We ran r2SCAN on MnPdAs (P-62m) (remark: the magnetic order is undecided) and found that its spontaneous magnetization is 0.98 T, its magnitude of the spin polarization at the Fermi level is 75 % and its FM stabilisation energy against the most favourable competing order is 4 meV per magnetic atom.
We ran r2SCAN on MnPt6Cu (Fm-3m, no. 225) and found that its spontaneous magnetization is 0.00 T and its magnitude of the spin polarization at the Fermi level is 0.00 %.